Calculated properties

Task: estimate the DFT (r2SCAN) result for Y4CuSe2S (space group P2/m).
Answer: Y 4d partial density of states at the Fermi level per eV per Y atom 0.93, Cu 3d partial density of states at the Fermi level per eV per Cu atom 0.084, Se 4p partial density of states at the Fermi level per eV per Se atom 0.13 and S 3p partial density of states at the Fermi level per eV per S atom 0.063

Q: What does DFT (r2SCAN) give for Sr3Ga2Ge4 (space group C2/m)?
A: The Sr 4d partial density of states at the Fermi level per eV per Sr atom is 0.46, the Ga 4s partial density of states at the Fermi level per eV per Ga atom is 0.037, the Ga 4p partial density of states at the Fermi level per eV per Ga atom is 0.38, the Ge 4s partial density of states at the Fermi level per eV per Ge atom is 0.023 and the Ge 4p partial density of states at the Fermi level per eV per Ge atom is 0.28.

Task: estimate the DFT (r2SCAN) result for Hf4Ir7Si6 (space group Im-3m).
Answer: Hf 5d partial density of states at the Fermi level per eV per Hf atom 0.31, Ir 5d partial density of states at the Fermi level per eV per Ir atom 0.20 and Si 3p partial density of states at the Fermi level per eV per Si atom 0.079

Q: What does DFT (r2SCAN) give for CaPtGe2 (space group Immm)?
A: The Ca 3d partial density of states at the Fermi level per eV per Ca atom is 0.23, the Pt 5d partial density of states at the Fermi level per eV per Pt atom is 0.19, the Ge 4s partial density of states at the Fermi level per eV per Ge atom is 0.029 and the Ge 4p partial density of states at the Fermi level per eV per Ge atom is 0.29.

Task: estimate the DFT (r2SCAN) result for Mg3RhAu2Ga3 (space group P-62m).
Answer: Rh 4d partial density of states at the Fermi level per eV per Rh atom 0.51, Au 5d partial density of states at the Fermi level per eV per Au atom 0.053, Ga 4s partial density of states at the Fermi level per eV per Ga atom 0.074 and Ga 4p partial density of states at the Fermi level per eV per Ga atom 0.43

Task: estimate the r2SCAN+rVV10 result for BaSrAs3 (space group Cmmm).
Answer: Ba 5d partial density of states at the Fermi level per eV per Ba atom 0.26, Sr 4d partial density of states at the Fermi level per eV per Sr atom 0.28, As 4s partial density of states at the Fermi level per eV per As atom 0.045 and As 4p partial density of states at the Fermi level per eV per As atom 0.40

Q: What does DFT (r2SCAN) give for Y2MgAg4Al3 (space group P-4m2)?
A: The Y 4d partial density of states at the Fermi level per eV per Y atom is 1.26, the Ag 4d partial density of states at the Fermi level per eV per Ag atom is 0.079 and the Al 3p partial density of states at the Fermi level per eV per Al atom is 0.75.

Q: What does DFT (r2SCAN) give for CeFeH5 (space group Immm)?
A: The Ce 5d partial density of states at the Fermi level per eV per Ce atom is 0.050, the Ce 4f partial density of states at the Fermi level per eV per Ce atom is 2.48, the Fe 3d partial density of states at the Fermi level per eV per Fe atom is 0.34 and the H 1s partial density of states at the Fermi level per eV per H atom is 0.008.

Task: estimate the DFT (r2SCAN) result for Sc4CoBi (space group C2/c).
Answer: Sc 3d partial density of states at the Fermi level per eV per Sc atom 0.54, Co 3d partial density of states at the Fermi level per eV per Co atom 0.15, Bi 6s partial density of states at the Fermi level per eV per Bi atom 0.007 and Bi 6p partial density of states at the Fermi level per eV per Bi atom 0.054

Q: What does DFT (r2SCAN) give for Heusler ErCu2In?
A: The Er 5d partial density of states at the Fermi level per eV per Er atom is 0.65, the Cu 3d partial density of states at the Fermi level per eV per Cu atom is 0.084, the In 5s partial density of states at the Fermi level per eV per In atom is 0.016 and the In 5p partial density of states at the Fermi level per eV per In atom is 0.31.

Q: What does r2SCAN+rVV10 give for Zr4SnTe5 (space group C2/m)?
A: The Zr 4d partial density of states at the Fermi level per eV per Zr atom is 0.81, the Sn 5s partial density of states at the Fermi level per eV per Sn atom is 0.006, the Sn 5p partial density of states at the Fermi level per eV per Sn atom is 0.099, the Te 5s partial density of states at the Fermi level per eV per Te atom is 0.004 and the Te 5p partial density of states at the Fermi level per eV per Te atom is 0.15.

Q: What does DFT (r2SCAN) give for LaCo4Ga (space group P-6m2)?
A: The La 5d partial density of states at the Fermi level per eV per La atom is 0.39, the La 4f partial density of states at the Fermi level per eV per La atom is 0.091, the Co 3d partial density of states at the Fermi level per eV per Co atom is 1.02, the Ga 4s partial density of states at the Fermi level per eV per Ga atom is 0.046 and the Ga 4p partial density of states at the Fermi level per eV per Ga atom is 0.39.

Task: estimate the DFT (r2SCAN) result for Y2MnNi3As4 (space group P-4m2).
Answer: Y 4d partial density of states at the Fermi level per eV per Y atom 0.25, Mn 3d partial density of states at the Fermi level per eV per Mn atom 0.46, Ni 3d partial density of states at the Fermi level per eV per Ni atom 0.50, As 4s partial density of states at the Fermi level per eV per As atom 0.040 and As 4p partial density of states at the Fermi level per eV per As atom 0.22

Task: estimate the DFT (r2SCAN) result for La2Ir3ZnSn4 (space group P-4m2).
Answer: La 5d partial density of states at the Fermi level per eV per La atom 0.71, La 4f partial density of states at the Fermi level per eV per La atom 0.095, Ir 5d partial density of states at the Fermi level per eV per Ir atom 0.63, Zn 3d partial density of states at the Fermi level per eV per Zn atom 0.014, Sn 5s partial density of states at the Fermi level per eV per Sn atom 0.031 and Sn 5p partial density of states at the Fermi level per eV per Sn atom 0.41

Q: What does DFT (r2SCAN) give for Ba2UBe2P4 (space group C2/m)?
A: The Ba 5d partial density of states at the Fermi level per eV per Ba atom is 0.11, the U 6d partial density of states at the Fermi level per eV per U atom is 0.082, the U 5f partial density of states at the Fermi level per eV per U atom is 0.92 and the P 3p partial density of states at the Fermi level per eV per P atom is 0.027.

Q: What does DFT (r2SCAN) give for BaCaRh4 (space group F-43m)?
A: The Ba 5d partial density of states at the Fermi level per eV per Ba atom is 0.18, the Ca 3d partial density of states at the Fermi level per eV per Ca atom is 0.098 and the Rh 4d partial density of states at the Fermi level per eV per Rh atom is 1.05.